Task: estimate the r²SCAN result for an ordered alloy with As substituting for 1 of 32 Si atoms in silicon (space group Fd-3m, #227) (neutral Si31As cell of symmetry I-43m, in tension along [111], other stresses relaxed) (remark: run without spin, though a magnetic state lies lower at the highest stress; on a k-mesh that may miss the band edges).
Answer: computed HOMO–LUMO gap under 20% tensile strain (zero if the dopant introduces carriers) 0.00 eV